First-principles data

Crystal & Symmetry & Method & Result \\
\hline
GaCo$_{4}$Fe & C2/m & r²SCAN & ratio of the second-greatest to the greatest of the three principal plasma energies 0.99; share of sunlight that a flat surface absorbs 35 %; transmittance of daylight through a film 200 nm thick 0.00 %; plasmonic quality −ε1/ε2 at 555 nm 0.24; reflectance at 555 nm 54 %; contrast of the reflectance between polarisations at 555 nm 3 points \\
Ga$_{7}$Pt$_{4}$Tb$_{3}$ & C2/m & r²SCAN & ratio of the second-greatest to the greatest of the three principal plasma energies 0.66; share of sunlight that a flat surface absorbs 36 %; transmittance of daylight through a film 10 nm thick 23 %; plasmonic quality −ε1/ε2 at 633 nm 0.34; reflectance at 633 nm 62 %; contrast of the reflectance between polarisations at 633 nm 3 points \\
AlFeSc & Cmcm & r²SCAN & ratio of the second-greatest to the greatest of the three principal plasma energies 0.91; share of sunlight that a flat surface absorbs 42 %; transmittance of daylight through a film 10 nm thick 28 %; plasmonic quality −ε1/ε2 at 633 nm 0.17; reflectance at 633 nm 56 %; contrast of the reflectance between polarisations at 633 nm 7 points \\
CuZr$_{4}$O$_{2}$ & Cmcm & r²SCAN & ratio of the second-greatest to the greatest of the three principal plasma energies 0.78; share of sunlight that a flat surface absorbs 43 %; transmittance of daylight through a film 200 nm thick 0.00 %; plasmonic quality −ε1/ε2 at 555 nm 0.06; reflectance at 555 nm 55 %; contrast of the reflectance between polarisations at 555 nm 1 points \\
Sn$_{2}$ZnTm & P4/nmm & r²SCAN & ratio of the second-greatest to the greatest of the three principal plasma energies 1; share of sunlight that a flat surface absorbs 38 %; transmittance of daylight through a film 10 nm thick 16 %; plasmonic quality −ε1/ε2 at 800 nm 0.00; reflectance at 800 nm 52 %; contrast of the reflectance between polarisations at 800 nm 1 points \\
BiCu$_{4}$P$_{10}$ & R3m & r²SCAN & ratio of the second-greatest to the greatest of the three principal plasma energies 1; share of sunlight that a flat surface absorbs 60 %; transmittance of daylight through a film 200 nm thick 0.00 %; plasmonic quality −ε1/ε2 at 555 nm 0.00; reflectance at 555 nm 38 %; contrast of the reflectance between polarisations at 555 nm 2 points \\
Sn$_{2}$CuLi$_{2}$ & I4$_{1}$/amd & r2SCAN+rVV10 & ratio of the second-greatest to the greatest of the three principal plasma energies 1; share of sunlight that a flat surface absorbs 42 %; transmittance of daylight through a film 10 nm thick 44 %; plasmonic quality −ε1/ε2 at 633 nm 0.00; reflectance at 633 nm 26 %; contrast of the reflectance between polarisations at 633 nm 4 points \\
Y$_{5}$Si$_{3}$C & P6$_{3}$/mcm & r²SCAN & ratio of the second-greatest to the greatest of the three principal plasma energies 0.39; share of sunlight that a flat surface absorbs 53 %; transmittance of daylight through a film 200 nm thick 0.00 %; plasmonic quality −ε1/ε2 at 555 nm 0.00; reflectance at 555 nm 47 %; contrast of the reflectance between polarisations at 555 nm 8 points \\